DFT results

gaseous TiCl3(NHMe)⁺, doublet, cation of: trichloro(methylamido)titanium | ωB97X-D3(BJ) (remark: the ion is at best metastable) | Ti-Cl distance (center to ligand): 2.121 Å | Ti-N distance: 2.062 Å | smallest Cl-Ti-Cl angle: 114 degrees | largest Cl-Ti-Cl angle: 115 degrees | smallest Cl-Ti-N angle: 103 degrees | largest Cl-Ti-N angle: 106 degrees
the gas-phase dissociation WHF5⁻ → WHF4⁻ + F | ωB97M-V//ωB97X-D3(BJ) (remark: not checked against measurements) | dissociation energy at 0 K: 5.02 eV
non-crystalline Ga₂O₃, Ga atom (bonded to 4 O; 3.64 Å from the defect) at an O vacancy holding one H (charge +1; as H on metal; the missing O was bonded to 4 Ga; nearest metals Ga at 1.8 Å, Ga at 2.1 Å, Ga at 2.2 Å, Ga at 2.3 Å and Ga at 3.4 Å) | r2SCAN (remark: not checked against measurements; a learned potential made the glass; without the cell's charged background, about 0.2 eV higher per unit of positive charge; with the core hole its sign may differ) | initial-state Ga 1s binding-energy shift (relative to its element's mean in the defect-free film): 0.17 eV | initial-state Ga 1s binding-energy shift (relative to the same atom without the defect): 0.06 eV
a free-standing (111) film of 5 cation layers cut from monoclinic (P21/c) Hf0.5Zr0.5O2, Hf and Zr in alternate planes, at +3% biaxial strain, bare | r2SCAN+rVV10 (remark: not checked against measurements) | mean bond length in cation layer 1 (counted from the surface, mean of both faces): 2.103 Å | mean bond length in cation layer 2 (counted from the surface, mean of both faces): 2.147 Å | mean bond length in cation layer 3 (counted from the surface, mean of both faces): 2.147 Å
amorphous indium gallium zinc oxide with an atomic ratio of In:Ga:Zn = 5:1:6, In atom (bonded to 6 O; 4.00 Å from the defect) at an O vacancy holding one H (charge +1; as H on metal; the missing O was bonded to 2 In and 2 Zn; nearest metals Zn at 2.0 Å, In at 2.3 Å, Zn at 2.4 Å, In at 2.5 Å and Zn at 2.9 Å) | HSE06 on r2SCAN geometries (remark: such values missed their lab check, which had only other elements; a learned potential made the glass) | quadrupole coupling C_Q of ¹¹⁵In: -159 MHz
gas-phase reaction Mo(N(CH3)2)4 + SiH3OH → Mo(N(CH3)2)3(OSiH3) + HN(CH3)2, second reactant: a molecular model of a lone silanol, in its smallest model; surface modeled: silica | ωB97X-D3(BJ) | Mo-N distance (reacting bond in the first reactant): 1.93 Å | Mo-N Mayer bond order (reacting bond in the first reactant): 0.96 | Hirshfeld charge on the Mo in the first reactant: 0.64 e | H-O distance (reacting bond in the second reactant): 0.96 Å | H-O Mayer bond order (reacting bond in the second reactant): 0.94
initially bare Si0.5Ge0.5(100), with buckled dimers (p(2×2)), after adsorbing 13.1 Br per nm², removal of one surface atom as GeBr3(g), 1.23 nm² cell | HSE06//r2SCAN+rVV10 (remark: not checked against measurements; a rebuilt layer, which a real surface needn't reach; an upper bound; one random arrangement of the alloy) | removal energy (at the easiest site found, with any ligands taken from the surface): 1.25 eV
AsGa [F4̄3m], C_As at the Ga core of the perfect 60° dislocation, Burgers vector 1/2⟨110⟩, line along ⟨110⟩, glide plane (111), core structure: glide set, with a 5/7 ring and a single period, one defect per 16.0 Å of line | r2SCAN | distance from C to its nearest atom (at the core, charge -1): 1.98 Å | Löwdin charge of C (at the core, charge -1): -0.78 e | distance of its best site from the core's centre (charge -1): 3.3 Å | excess Voronoi volume of its best site in the clean core (charge -1): -5.9 %
second transition state in the aqueous oxidation of the Ga-As bond of Ga(OH)2(H2O)-AsH2 (a cluster model of GaAs) by H2O2, no further explicit waters, etchant at 1 mol/L, multistep oxidation; at this point: Ga-O forms, As-O forms, Ga-As breaks, O-O breaks and 2 H transfers | B3LYP-D4/C-PCM | Ga-As distance (bond to the leaving group): 2.477 Å | magnitude of the imaginary frequency: 495 cm-1 | Ga-O distance (forming bond): 3.130 Å | angle between the forming bond and the bond to the leaving group: 111 degrees
Al₂LiPd [Fm3̄m], r2SCAN structure | HSE06 + Boltzmann transport with a constant relaxation time (remark: the same calculation in r2SCAN missed its lab check on Hall coefficients for a constant mean free path) | ordinary weak-field Hall coefficient at 295 K (negative if electron-like): 1.63 ×10⁻¹⁰ m³/C
bixbyite In₂O₃ [Ia3̄], carbon substitutional on oxygen complexed with a tungsten substitutional on indium, charge +3, C1 symmetry, local vibrational mode: the highest of 2 found about its light atoms, mainly a stretch of W-C | r2SCAN (remark: its lab check passed, but had no case like this) | isotope shift of the harmonic wavenumber (¹³C in place of ¹²C at the defect's C): -29.1 cm-1 | isotope shift of the harmonic wavenumber (¹⁸O in place of ¹⁶O at an O 1.52 Å from the defect's C): -3.4 cm-1
single Cl-for-O substitution in an amorphous oxide with cation composition In:Ga:Zn = 3:2:1, at an O site originally bonded to Ga at 1.84 Å, In at 2.08 Å, In at 2.11 Å | HSE06 (relaxed in HSE06) (remark: a learned potential made the glass; not checked against measurements; one site in one model; the ion has left its site, so it's more like an interstitial near a neutral vacancy) | transition level below conduction band (+1/-1): -1.10 eV
the reaction N2* → 2 N* on Rh(111) precovered with 6.0 N per nm², 1.01 nm² cell | harmonic transition-state theory on optB88-vdW//rev-vdW-DF2 (remark: the same calculation in rev-vdW-DF2 missed its lab check on clean surfaces' barriers; the layer rearranges into a lower form than its reference; the layer has a lower arrangement that the search missed) | log10 of the backward rate constant in s⁻¹ (300 °C, per site at unit coverages): -2.4
regular O atom near the a-HfO₂/a-In₃GaZn₂O₈ interface, 0.5 Å into the amorphous In3GaZn2O8 from interface 1, total charge +1, reaction: O-H → H on another O, sought towards the channel's middle | HISS (remark: one path at one site in one model; the reactants have a lower arrangement; not checked against measurements) | forward barrier: 0.27 eV | reaction energy (final less initial state): -0.55 eV
GaInO₄Zn [P2/m], aluminum substitutional on gallium complexed with a silicon substitutional on gallium, Ga and Zn ordered in rows, charge +1, atom: O with 1 Si at 1.63 Å and 2 Zn at 2.02 to 2.03 Å, 1.6 Å from the defect | PBEsol ΔSCF on r2SCAN geometries (remark: such values missed their lab check) | core-level O 1s binding-energy shift (relative to the same site in the perfect crystal): 0.82 eV | core-level O 1s binding-energy shift (relative to the mean over O's sites in the perfect crystal): 0.92 eV
CHC/RhAl(110), Al/Rh-terminated surface, 1.01 nm² cell | r2SCAN+rVV10//rev-vdW-DF2 (remark: not checked against measurements; the surface itself rearranges; lies above a mixture of thinner and denser layers in rev-vdW-DF2) | mean formation energy per adsorbate (9.9 per nm², against CH4(g) and H2(g)): 4.46 eV
rock-salt LuBi [Fm-3m], r2SCAN structure | PBEsol (remark: without dispersion, so weakly bound layers or chains may lie too far apart) | mean Fermi velocity: 7.39 ×10⁵ m/s
bare Ir(111) slab, I atom (bonded to 3 Ir of the surface) of reacted HI (split into I (on Ir) and H (on Ir)), coverage 0.98 per nm² | r2SCAN ΔSCF on r2SCAN+rVV10 geometries (remark: not checked against measurements; other products may be lower) | core-level I 3d5/2 binding-energy shift (relative to I bonded to H in gaseous HI, after adding the adsorbate-free surface's work function): -2.07 eV | initial-state part of the I 3d5/2 shift (relative to I bonded to H in gaseous HI, after adding the adsorbate-free surface's work function): 2.04 eV | final-state (screening) part of the I 3d5/2 shift (relative to I bonded to H in gaseous HI, after adding the adsorbate-free surface's work function): -4.11 eV
gas-phase ion-pair formation e⁻ + TiCp(NMe2)3 → Ti(NMe2)3⁺ + Cp⁻ + e⁻ | B2GP-PLYP-D3(BJ)//ωB97X-D3(BJ) (remark: not checked against measurements) | thermochemical threshold energy at 0 K: 7.22 eV
gas-phase ion-pair formation e⁻ + BH(NMe3) → BH⁻ + NMe3⁺ + e⁻ | PBE0-D3(BJ)//ωB97X-D3(BJ) (remark: not checked against measurements; a ground state's spin is unsure) | thermochemical threshold energy at 0 K: 8.38 eV
amorphous oxide of In and Zn in the atomic ratio 1:2, O atom (neighbours Zn at 2.00 Å (which has 4 O), Zn at 2.10 Å (4 O), In at 2.13 Å (5 O), In at 2.24 Å (6 O); 2.61 Å from the defect) at interstitial H (charge 0; as H on metal; nearest metals Zn at 1.7 Å, Zn at 1.8 Å, Zn at 2.5 Å, Zn at 3.1 Å and In at 3.3 Å) | LAK on r2SCAN geometries (remark: a learned potential made the glass; the structure isn't a minimum in HSE06; this form is never the stable one in HSE06) | net s spin on the atom (in its PAW sphere): 0.002 electrons | net p spin on the atom (in its PAW sphere): 0.066 electrons
gaseous Ge(OH)4⁻, doublet, anion of: tetrahydroxygermane | ωB97X-D3(BJ) | Hirshfeld charge on the Ge atom: 0.27 e | least positive Hirshfeld charge on one hydroxo ligand: -0.34 e | most positive Hirshfeld charge on one hydroxo ligand: -0.30 e | Hirshfeld spin population on the Ge atom: 0.59 | lowest Hirshfeld spin population on one hydroxo ligand: 0.04 | highest Hirshfeld spin population on one hydroxo ligand: 0.16
methylated a-SiO₂ (SiOCH model) with 2.8 Si-CH₃ and 1.4 OH per nm², bis(ethylcyclopentadienyl)ruthenium adsorbed on a full inhibitor layer of butyltrihydroxysilane (bound by Si(nBu)(OH)3 → SiC4H11O3* + H*; 2.8 per nm²), 1.45 nm² cell, gas at 10 Pa | transition-state theory on HSE06-D3(BJ)//r2SCAN+rVV10 (remark: not checked against measurements; one patch of a glass that a learned potential made; the slab may have a lower form; with estimated vibrations) | log10 of the equilibrium fractional coverage by the intact molecule, ignoring reactions (250 °C): -7.3
one N atom replacing one O atom in amorphous Ga-Zn oxide (Ga:Zn atomic ratio 1:2), charge +1, as N bonded to an O, with O bonded to Zn at 1.96 Å, Zn at 2.00 Å, Ga at 2.34 Å, and N bonded to Ga at 1.85 Å, Zn at 1.93 Å, Zn at 2.17 Å | r2SCAN (remark: a learned potential made the glass) | O-N bond length: 1.580 Å | highest harmonic wavenumber of the defect's atoms, with the host held: 733 cm-1 | Bader charge of that O: -0.92 e | Bader charge of that N: -0.92 e
silylation channel of the gas-phase IrCl₃ + Si₂H₆ reaction leading to Ir(SiH₃)Cl₂ + SiH₃Cl | r2SCAN-D4//ωB97X-D3(BJ) (remark: not checked against measurements; strong spin-orbit coupling is left out) | reaction enthalpy at 298 K: -166.1 kJ/mol
reactant complex of the gas-phase reaction CH3C(O)OH + Si(OH)(OSiH3)3 → H2O + Si(OSiH3)3(OC(O)(CH3)), singlet; second reactant: a molecular model of a lone silanol; surface modeled: silica | PBE0-D3(BJ)//ωB97X-D3(BJ) (remark: not checked against measurements) | enthalpy at 298 K relative to the separated reactants: -42.9 kJ/mol
surface reaction CF₄_ads → CF₃_ads + F_ads on single-crystal Ru(0001) | optB88-vdW//rev-vdW-DF2 (remark: not checked against measurements) | reaction energy (each species adsorbed separately): -0.71 eV
aqueous cleavage of the Ge-Ge bond of Ge(GeH3)(OH)2-GeH3 (a cluster model of germanium) by water (helped by F⁻), 3 further explicit waters, etchant at 1 mol/L, direct path with no adduct | B3LYP-D4/C-PCM (remark: this method missed its lab check; ωB97M-V's barriers for Ge and SiGe are far above those from measured etch rates) | Gibbs energy rise at 25 °C (between the two points that set ωB97M-V's barrier): 117.7 kJ/mol
solid Cu(C8H5F3NO)2 (C8H5F3NO has SMILES [O-]C(=Cc1ccccn1)C(F)(F)F), molecular crystal, space group P-1, 2 formula units per primitive cell | rev-vdW-DF2 (remark: this method missed its lab check on differences between like compounds; this functional's sublimation energies depend on the pseudopotentials) | static sublimation energy (no vibrations): 142.5 kJ/mol | sublimation enthalpy at 298 K: 138.3 kJ/mol | energy to separate the crystal into unrelaxed molecules: 157.9 kJ/mol | energy change of a free molecule on relaxing from its shape in the crystal: -15.4 kJ/mol
gas-phase abstraction Ir(EtCp)(cod) + CH3 → Ir(cyclo[C(CHCH3)CHCHCHCH])(cod) + CH4, cod: 1,5-cyclooctadiene | PW6B95-D3(BJ)//ωB97X-D3(BJ) (remark: the same calculation in ωB97M-V missed its lab check on activation energies) | activation enthalpy at 298 K (from separated reactants, doublet path): 25.6 kJ/mol
reaction Mo(N(CH3)2)4* → Mo(N(CH3)2)3* + N(CH3)2* on Mo(110) precovered with 4.6 O per nm², 1.75 nm² cell | rev-vdW-DF2 (remark: this method missed its lab check on clean surfaces' barriers; the barrier may be too high, as the path starts above the reactants' lowest state; the saddle has no imaginary mode on a rigid slab) | activation barrier from the adsorbed reactant: 0.36 eV | energy of the transition state relative to the gas-phase reactant: -3.23 eV | energy of the transition state less that on the clean surface, both relative to the gas: 0.73 eV
α-PbO₂-type TiO₂ with 4 F substituted for O and 1 Ti vacancy per 16 formula units, lowest arrangement found, stress-free | HSE06 on r2SCAN+rVV10 geometries (remark: the same calculation in r2SCAN+rVV10 missed its lab check; these methods wrongly put other TiO2 phases below rutile; the α-PbO2-type cell's phonons weren't tested) | energy relative to the rutile phase: -0.7 meV per formula unit